{"compound": "2H-tungsten ditelluride", "space_group": "P6_3/mmc, hexagonal", "method": "r2SCAN+rVV10", "elastic constant C33 [GPa]": 44.41, "elastic constant C44 [GPa]": 19.09, "Poisson's ratio (Voigt–Reuss–Hill average)": 0.183}
{"compound": "SnSi2", "space_group": "P3m1, trigonal", "method": "DFT-r2SCAN", "elastic constant C33 [GPa]": 156.5, "elastic constant C44 [GPa]": 43.39, "Poisson's ratio (Voigt–Reuss–Hill average)": 0.225, "empirical Vickers hardness estimate [GPa]": 7.310, "polycrystalline longitudinal sound velocity [km/s]": 5.899, "polycrystalline transverse sound velocity [km/s]": 3.515}
{"compound": "zirconium dioxide", "space_group": "P4_2/nmc, tetragonal", "expt.": "Poisson's ratio 0.31 (298 K, partially stabilised with 3 mol% Y2O3); ZrO2 (phase not stated): longitudinal speed of sound 7020 m/s (ceramic, sample density 5.70 g/cm3), transverse speed of sound 3660 m/s (ceramic, sample density 5.70 g/cm3)", "method": "DFT-r2SCAN", "elastic constant C33 [GPa]": 310.2, "elastic constant C44 [GPa]": 30.88, "Poisson's ratio (Voigt–Reuss–Hill average)": 0.329, "polycrystalline longitudinal sound velocity [km/s]": 6.966, "polycrystalline transverse sound velocity [km/s]": 3.517, "Debye temperature from elastic constants [K]": 523.2}
{"compound": "Hg2PbP2", "space_group": "P-4m2", "method": "DFT-PBE", "elastic constant C33 [GPa]": 88.98, "elastic constant C44 [GPa]": 9.16}
{"compound": "ordered Cd0.5Zn0.5Te", "space_group": "P3m1, trigonal", "method": "PBE+D3(BJ)", "elastic constant C33 [GPa]": 85.04, "elastic constant C44 [GPa]": 14.05, "Poisson's ratio (Voigt–Reuss–Hill average)": 0.351, "polycrystalline longitudinal sound velocity [km/s]": 3.470, "polycrystalline transverse sound velocity [km/s]": 1.663, "Debye temperature from elastic constants [K]": 175.6}
{"compound": "ordered CuIn0.5Al0.5O2", "space_group": "P-3m1, trigonal", "method": "DFT-PBEsol", "elastic constant C33 [GPa]": 450.0, "elastic constant C44 [GPa]": 24.09}
{"compound": "MgSnS2", "space_group": "P4/mmm", "system": "on the lattice of MgSnSe2", "method": "DFT-PBE", "elastic constant C33 [GPa]": 69.99, "elastic constant C44 [GPa]": 26.15, "Poisson's ratio (Voigt–Reuss–Hill average)": 0.194, "polycrystalline longitudinal sound velocity [km/s]": 4.469, "polycrystalline transverse sound velocity [km/s]": 2.754, "Debye temperature from elastic constants [K]": 310.4}
{"compound": "ordered Ga0.5Al0.5P", "space_group": "P3m1, trigonal", "method": "DFT (LDA)", "elastic constant C33 [GPa]": 187.7, "elastic constant C44 [GPa]": 39.00, "Poisson's ratio (Voigt–Reuss–Hill average)": 0.274, "empirical Vickers hardness estimate [GPa]": 7.324, "polycrystalline longitudinal sound velocity [km/s]": 6.895, "polycrystalline transverse sound velocity [km/s]": 3.846}
{"compound": "ordered MgS0.5Se0.5", "space_group": "P-4m2, tetragonal", "method": "AM05", "elastic constant C33 [GPa]": 62.95, "elastic constant C44 [GPa]": 25.40, "Poisson's ratio (Voigt–Reuss–Hill average)": 0.348, "polycrystalline longitudinal sound velocity [km/s]": 5.235, "polycrystalline transverse sound velocity [km/s]": 2.528, "Debye temperature from elastic constants [K]": 291.2}
{"compound": "CSi7", "space_group": "I-42m", "method": "GFN1-xTB (tight binding)", "elastic constant C33 [GPa]": 158.3, "elastic constant C44 [GPa]": 71.89, "Poisson's ratio (Voigt–Reuss–Hill average)": 0.278, "empirical Vickers hardness estimate [GPa]": 8.523, "polycrystalline longitudinal sound velocity [km/s]": 8.908, "polycrystalline transverse sound velocity [km/s]": 4.941}
{"compound": "CaYAsS", "space_group": "P4/mmm, tetragonal", "method": "DFT-PBEsol", "elastic constant C33 [GPa]": 162.3, "elastic constant C44 [GPa]": 38.73}
{"compound": "ScAlAs2", "space_group": "P3m1, trigonal", "method": "DFT-PBE", "elastic constant C33 [GPa]": 91.70, "elastic constant C44 [GPa]": 9.26, "Poisson's ratio (Voigt–Reuss–Hill average)": 0.382, "polycrystalline longitudinal sound velocity [km/s]": 4.717, "polycrystalline transverse sound velocity [km/s]": 2.059, "Debye temperature from elastic constants [K]": 232.9}
{"compound": "YIn2N3", "space_group": "P-3m1", "system": "on the lattice of YSc2N3", "method": "DFT-PBE", "elastic constant C33 [GPa]": 376.3, "elastic constant C44 [GPa]": 95.71, "Poisson's ratio (Voigt–Reuss–Hill average)": 0.286, "polycrystalline longitudinal sound velocity [km/s]": 6.836, "polycrystalline transverse sound velocity [km/s]": 3.741, "Debye temperature from elastic constants [K]": 534.3}
{"compound": "Na3BiO4", "space_group": "I-42m, tetragonal", "method": "DFT (LDA)", "elastic constant C33 [GPa]": 58.55, "elastic constant C44 [GPa]": 24.55, "Poisson's ratio (Voigt–Reuss–Hill average)": 0.385, "polycrystalline longitudinal sound velocity [km/s]": 3.954, "polycrystalline transverse sound velocity [km/s]": 1.708, "Debye temperature from elastic constants [K]": 226.2}
{"compound": "vanadium(III) oxide", "space_group": "R-3m, rhombohedral", "expt.": "V2O3 (phase not stated): Debye temperature 585 K (0.4 to 30 K, calorimetric); V2O3 (α-Al2O3 type (trigonal), R-3c): Poisson's ratio 0.294 (single crystal, 298 K, Hill average, ultrasonic pulse), longitudinal speed of sound 7.517 km/s (single crystal, 273 K, Hill average, ultrasonic pulse), transverse speed of sound 4.058 km/s (single crystal, 273 K, Hill average, ultrasonic pulse)", "method": "DFT-PBEsol", "elastic constant C33 [GPa]": 40.11, "elastic constant C44 [GPa]": 20.67, "Poisson's ratio (Voigt–Reuss–Hill average)": 0.365, "polycrystalline longitudinal sound velocity [km/s]": 6.489, "polycrystalline transverse sound velocity [km/s]": 2.987, "Debye temperature from elastic constants [K]": 381.5}
{"compound": "LaRu2Cd2B", "space_group": "P4/mmm, tetragonal", "method": "DFT-PBEsol", "elastic constant C33 [GPa]": 190.8, "elastic constant C44 [GPa]": 55.26, "Poisson's ratio (Voigt–Reuss–Hill average)": 0.297, "polycrystalline longitudinal sound velocity [km/s]": 4.973, "polycrystalline transverse sound velocity [km/s]": 2.670, "Debye temperature from elastic constants [K]": 339.2}
{"compound": "Cu2ScAlO4", "space_group": "P-3m1", "method": "DFT-PBE", "elastic constant C33 [GPa]": 434.5, "elastic constant C44 [GPa]": 26.74, "Poisson's ratio (Voigt–Reuss–Hill average)": 0.335, "polycrystalline longitudinal sound velocity [km/s]": 6.850, "polycrystalline transverse sound velocity [km/s]": 3.416, "Debye temperature from elastic constants [K]": 502.7}
{"compound": "hafnium diselenide", "space_group": "P-3m1, trigonal", "system": "in the HfS2 lattice", "method": "rev-vdW-DF2", "elastic constant C33 [GPa]": 128.6, "elastic constant C44 [GPa]": 36.73}
{"compound": "wurtzite CdTe", "space_group": "P63mc", "expt.": "CdTe (cubic, F-43m): Debye temperature 162 K (300 K); CdTe (zincblende, F-43m): Poisson's ratio 0.41, longitudinal speed of sound 3.35 km/s, transverse speed of sound 1.7 km/s (300 K)", "method": "DFT-PBEsol", "elastic constant C33 [GPa]": 71.50, "elastic constant C44 [GPa]": 11.80, "Poisson's ratio (Voigt–Reuss–Hill average)": 0.352, "polycrystalline longitudinal sound velocity [km/s]": 3.219, "polycrystalline transverse sound velocity [km/s]": 1.540, "Debye temperature from elastic constants [K]": 158.8}